Calculated properties

Sc3MgH4 [P4/mmm] / DFT-PBE / calculated Eg 0.0 eV
TlBr [R3m] / DFT-HSE06 / calculated Eg (direct) 3.42 eV [lab value: TlBr (Pm-3m): smallest direct gap = 3.02 eV]